Calculated properties

Within SCAN, HfZrTi4N6 [C2] (remark: doubtful: it includes the strain energy of another functional's geometry) is found to have an energy of mixing ΔE$_{mix}$ (reference states: HfTi$_2$N$_3$ and ZrTi$_2$N$_3$, both in space group C2/c) of -0.118 meV atom⁻¹.